VNIF3 (P-1, no. 2) by r2SCAN+D3(BJ) (remark: doubtful) -> orientationally averaged effective hole mass (harmonic average) 2.907 m_e
InGa2AlSb4 (I-4, no. 82) by r2SCAN+SOC -> orientationally averaged effective hole mass (harmonic average) 0.070 m_e
ZnIn2S2Se2 (P1, no. 1) by HLE17 -> orientationally averaged effective hole mass (harmonic average) 0.545 m_e
Na8SeS3 (Pm-3m) by optB88-vdW (remark: doubtful) -> orientationally averaged effective hole mass (harmonic average) 0.924 m_e
ScInN2 (Pmmn) by PBEsol -> orientationally averaged effective hole mass (harmonic average) 0.573 m_e, GH 114.2 GPa, Young's modulus (Voigt–Reuss–Hill average) 286.3 GPa, Voigt-Reuss-Hill Poisson ratio ν_VRH 0.254, longitudinal acoustic velocity (polycrystalline average) 7.267 km s⁻¹
HfSn3SSe7 (P3m1) by TASK -> orientationally averaged effective hole mass (harmonic average) 0.361 m_e
CsPN2 (Fd-3m, no. 227) by r2SCAN (remark: doubtful) -> orientationally averaged effective hole mass (harmonic average) 0.703 m_e
CsKNa2Te2 (P4mm) by MGGAC (remark: doubtful) -> orientationally averaged effective hole mass (harmonic average) 1.170 m_e
BaCa3SbTe2Cl (Immm, no. 71) by r2SCAN -> orientationally averaged effective hole mass (harmonic average) 0.359 m_e
potassium tellurate (K2TeO4) (I4/mmm, no. 139) by TASK -> orientationally averaged effective hole mass (harmonic average) 2.521 m_e
Ca4NAsTe (Cmcm, no. 63) by PBEsol -> orientationally averaged effective hole mass (harmonic average) 0.273 m_e, GH 35.80 GPa, Young's modulus (Voigt–Reuss–Hill average) 88.02 GPa, Voigt-Reuss-Hill Poisson ratio ν_VRH 0.229, longitudinal acoustic velocity (polycrystalline average) 5.225 km s⁻¹
Zn3SnTe4 (I-42m, no. 121) by r2SCAN -> orientationally averaged effective hole mass (harmonic average) 0.493 m_e